Calculated properties

m-Hf0.5Zr0.5O2 (-111) slab in vacuum (P21/c, 6 cation layers), Hf and Zr in alternate planes, bare, doped with 1 Ge for Hf per 44 Å² cell, dopants in the outermost cation layer by r2SCAN+rVV10 (remark: not checked against measurements) → average effective coordination number of Ge 4.8, average length of the bonds formed by germanium 1.850 Å, mean net atomic charge of Ge from Bader analysis 2.46 e, change in bond vectors far from the dopant atoms (mean) 0.01 Å